WZr2Se3Te3 [#8], under an applied pressure of 4 GPa
functional: rVV10
average DOS within approximately ±0.2 eV of the Fermi level: 0.495 states/eV per atom
shear modulus (VRH average): 29.02 GPa
aggregate Young's modulus Y (VRH): 74.90 GPa
isotropic Poisson ratio (VRH): 0.290

CuAgCdGeSe2Te2 [#1], under uniaxial strain of +1% in the [010] direction
functional: r2SCAN0
calculated bandgap energy: 1.44 eV

silver iron disulfide (AgFeS2) [#194]
functional: WC
net magnetization: 0.25 Bohr magnetons per atom

Ti5Fe4Au [#123]
functional: GGA-PBEsol
average DOS within approximately ±0.2 eV of the Fermi level: 0.500 states/eV per atom